Simulation summary

rigid-ion Morse (force field) run on rutile tin dioxide [P4_2/mnm, No. 136], +1.2% isotropic strain within the (001) plane finished: energy relative to the unstrained cell = 4.288 meV/atom, mean in-plane stress, positive in tension = 4.698 GPa
PBE run on PdSi2Tl2 [P-3m1, No. 164] finished: calculated band gap = 0.00 eV
rSCAN run on FeIrPd2 [Fm-3m, No. 225] finished: density of states within about 0.2 eV of the Fermi level = 1.252 states/eV per atom, mean Fermi velocity = 2.689 10⁵ m/s, spin polarisation near the Fermi level = -12.26 %, largest spin moment on one atom = 3.398 μB
PBE run on Pt3SiSnZn3 [Amm2, No. 38] finished: volume = 16.0 Å³/atom
LDA run on Hf3MoN2 [Imm2] finished: formation energy = -1.31 eV/atom
PW91 run on Co3O6Pd2Pt [C2/m, No. 12], 10 GPa finished: calculated band gap = 0.00 eV
GW (G0W0 from PBE) run on zinc-blende GaP [F-43m] finished: calculated smallest direct gap = 2.760 eV; vs observed: smallest direct gap = 2.78 eV (298 K, at zone centre)
LDA (VWN) run on AgMn [R-3m, No. 166] (remark: not the ground state) finished: density of states within about 0.2 eV of the Fermi level = 0.928 states/eV per atom, mean Fermi velocity = 3.560 10⁵ m/s, spin polarisation near the Fermi level = -58.33 %, largest spin moment on one atom = 3.396 μB